First-principles data

OH adsorbed on Si-terminated Mo3Si(110) precovered with 14.8 Si per nm², 1.35 nm² cell | optB88-vdW//rev-vdW-DF2 (remark: the same calculation in rev-vdW-DF2 missed its lab check on clean surfaces; the layer has a lower arrangement that the search missed) | formation energy (against H2O(g) and H2(g)) -1.07 eV | change in adsorption energy from the clean surface (positive if weaker) -0.21 eV
amorphous indium gallium zinc oxide with an atomic ratio of In:Ga:Zn = 1:3:6, Ga atom (bonded to 4 O and 1 H; to 4 O without the defect; 1.96 Å from the defect) at interstitial H (charge -1; as H on metal; nearest metals Ga at 1.6 Å, Ga at 2.0 Å, Ga at 2.9 Å, In at 3.0 Å and Zn at 3.3 Å) | r2SCAN (remark: such values missed their lab check; a learned potential made the glass; usually not the lowest form at this charge) | quadrupole coupling C_Q of ⁷¹Ga -15.3 MHz | field-gradient asymmetry η 0.46